r²SCAN+rVV10 run on clean TiN(100) surface, reaction TiI4 → TiI3* + I* at a full inhibitor layer of butanethiol (bound by BuSH → C4H9S* + ½ H2; 5.6 per nm²), less one molecule per cell,, 1.78 nm² periodic slab model (remark: the inhibitors move aside, over an unknown barrier; the reference layer relaxed to a lower form) finished: reacting Ti-I distance at the transition state (shorter of two) = 3.73 Å, reacting Ti-I distance at the transition state (longer of two) = 4.17 Å